Simulation summary

Within r²SCAN+rVV10, AuGaSe₂ (Cc, no. 9) is found to have a vibrational free energy (50 K) of 25 meV/atom, a vibrational free energy (100 K) of 18 meV/atom, a vibrational free energy (200 K) of -8 meV/atom, a vibrational free energy (298 K) of -45 meV/atom, a vibrational free energy (600 K) of -203 meV/atom and a vibrational free energy (1000 K) of -471 meV/atom.
PtAu2F8 (P-1) was studied in r²SCAN+rVV10, where its vibrational free energy (50 K) equals 51 meV/atom, its vibrational free energy (100 K) equals 48 meV/atom, its vibrational free energy (200 K) equals 32 meV/atom, its vibrational free energy (298 K) equals 9 meV/atom, its vibrational free energy (600 K) equals -103 meV/atom and its vibrational free energy (1000 K) equals -308 meV/atom.
Within r²SCAN+rVV10, Ba₂YScS₅ (Cmc2₁, no. 36) is found to have a vibrational free energy (50 K) of 33 meV/atom, a vibrational free energy (100 K) of 30 meV/atom, a vibrational free energy (200 K) of 11 meV/atom, a vibrational free energy (298 K) of -17 meV/atom, a vibrational free energy (600 K) of -148 meV/atom and a vibrational free energy (1000 K) of -381 meV/atom.
Ba₂YInO₅ (Cmc2₁, no. 36) was studied in DFT-r2SCAN, where its vibrational free energy (50 K) equals 47 meV/atom, its vibrational free energy (100 K) equals 44 meV/atom, its vibrational free energy (200 K) equals 30 meV/atom, its vibrational free energy (298 K) equals 7 meV/atom, its vibrational free energy (600 K) equals -104 meV/atom and its vibrational free energy (1000 K) equals -309 meV/atom.
RbH₃P₂O₆ (P1̄, no. 2) was studied in DFT-r2SCAN, where its vibrational free energy (50 K) equals 132 meV/atom, its vibrational free energy (100 K) equals 129 meV/atom, its vibrational free energy (200 K) equals 119 meV/atom, its vibrational free energy (298 K) equals 103 meV/atom, its vibrational free energy (600 K) equals 29 meV/atom and its vibrational free energy (1000 K) equals -115 meV/atom.
Zn2Fe3VO8 (C2/m) was studied in r²SCAN+U, where its vibrational free energy (50 K) equals 65 meV/atom, its vibrational free energy (100 K) equals 64 meV/atom, its vibrational free energy (200 K) equals 56 meV/atom, its vibrational free energy (298 K) equals 41 meV/atom, its vibrational free energy (600 K) equals -41 meV/atom and its vibrational free energy (1000 K) equals -206 meV/atom.
C₁₂H₁₀MnN₄O₁₀ (C2/c, no. 15) was studied in r²SCAN+rVV10, where its vibrational free energy (50 K) equals 176 meV/atom, its vibrational free energy (100 K) equals 174 meV/atom, its vibrational free energy (200 K) equals 169 meV/atom, its vibrational free energy (298 K) equals 159 meV/atom, its vibrational free energy (600 K) equals 108 meV/atom and its vibrational free energy (1000 K) equals 0.0 meV/atom.
Within r²SCAN+U, CaNi₂F₆ (P3̄1m, no. 162) is found to have a vibrational free energy (50 K) of 51 meV/atom, a vibrational free energy (100 K) of 49 meV/atom, a vibrational free energy (200 K) of 38 meV/atom, a vibrational free energy (298 K) of 19 meV/atom, a vibrational free energy (600 K) of -80 meV/atom and a vibrational free energy (1000 K) of -269 meV/atom.
Within DFT-r2SCAN, LaPd₂Ga₂ (P4/nmm, no. 129) is found to have a vibrational free energy (50 K) of 21 meV/atom, a vibrational free energy (100 K) of 15 meV/atom, a vibrational free energy (200 K) of -12 meV/atom, a vibrational free energy (298 K) of -50 meV/atom, a vibrational free energy (600 K) of -211 meV/atom and a vibrational free energy (1000 K) of -485 meV/atom.
Within r²SCAN+rVV10, K₃GaS₃ (P2₁/c, no. 14) is found to have a vibrational free energy (50 K) of 29 meV/atom, a vibrational free energy (100 K) of 24 meV/atom, a vibrational free energy (200 K) of 2 meV/atom, a vibrational free energy (298 K) of -30 meV/atom, a vibrational free energy (600 K) of -174 meV/atom and a vibrational free energy (1000 K) of -423 meV/atom.
Sr₂Cu(AsO₄)₂ (C2/m, no. 12) was studied in DFT-r2SCAN, where its vibrational free energy (50 K) equals 67 meV/atom, its vibrational free energy (100 K) equals 64 meV/atom, its vibrational free energy (200 K) equals 52 meV/atom, its vibrational free energy (298 K) equals 32 meV/atom, its vibrational free energy (600 K) equals -64 meV/atom and its vibrational free energy (1000 K) equals -246 meV/atom.
Within r²SCAN+rVV10, SrCa₂Sb₂ (P3̄m1, no. 164) is found to have a vibrational free energy (50 K) of 22 meV/atom, a vibrational free energy (100 K) of 16 meV/atom, a vibrational free energy (200 K) of -10 meV/atom, a vibrational free energy (298 K) of -47 meV/atom, a vibrational free energy (600 K) of -205 meV/atom and a vibrational free energy (1000 K) of -474 meV/atom.